YSc2In2N5 (I4/mmm), (110) surface, 4.6 Å film | r2SCAN meta-GGA | surface energy 1.04 J m-2
Cs2BiF6 (Fm-3m), (111) surface, 5.4 Å film | HSEsol | electron work function 5.77 eV
Hf3VS8 (P2/m), Ta substituting for Hf (site 1 of 3), 1 in 6 | r2SCAN+D3(BJ) | density of states within about 0.4 eV of the Fermi energy 0.305 states/eV per atom | spin polarisation of the electronic states near the Fermi level 57.52 % | total spin moment per cell 2.439 μ_B | largest on-site spin moment 1.324 μ_B
ZrTaNi2Ge4 (P4mm) | r2SCAN meta-GGA | unit-cell parameter a 3.721 Å | mass per unit volume 9.166 g/cm3 | mean nearest-neighbour distance 2.532 Å | mean Ta–neighbor distance (12 nearest neighbors) 2.812 Å